Computed values

a shorted capacitor of polar (Pca21) HfO2 (111) between N-ended MoN(0001) electrodes, 6 cation planes thick, NiAs-type MoN strained to fit the film, abrupt single-domain model, polarization counted from cubic fluorite, at the interface that the polarization points toward
functional: r2SCAN+rVV10
remark: not checked against measurements; the electrode is strained by up to 5.9%; an electrode reconstructed
areal density of Hf(film)–Mo(electrode) contacts: 15.6 per nm²
shortest Hf(film)–Mo(electrode) distance: 3.39 Å
interatomic distance averaged over Hf(film)···Mo(electrode) contacts: 3.71 Å